Calculations on MnRuSn4 in I422 with MS2 yield a net magnetic moment of 0.52 μB per atom.

With v2-sregTM, we obtain for PdNi₂Al in P4/mmm, no. 123 (at 7.5 GPa) a net magnetic moment of 0.19 μB per atom.

With PBEsol+SOC, we obtain for MnBeZn₂O₄ in I-42m, no. 121 a net magnetic moment of 0.62 μB per atom.

With HSE06, we obtain for Ti₂Ag₄Ni₂B in I4/mmm, no. 139 (on the lattice of Ti2Rh4Ni2B) a net magnetic moment of 0.47 μB per atom.

Calculations on LiOsCl₆ in P-1, no. 2 with M08-SO yield a net magnetic moment of 0.00 μB per atom.

Calculations on Fe₈Ga in I4/mmm, no. 139 with r²SCAN+rVV10 yield a net magnetic moment of 2.31 μB per atom.

With PBEsol+SOC, we obtain for CoPtF6 in R-3 (-1.6% biaxial strain in the (10-10) plane) a net magnetic moment of 0.37 μB per atom.

With HSE06, we obtain for Fe₃Ni₃SbAs₂ in P-62m, no. 189 (remark: not the ground state) a net magnetic moment of 1.00 μB per atom.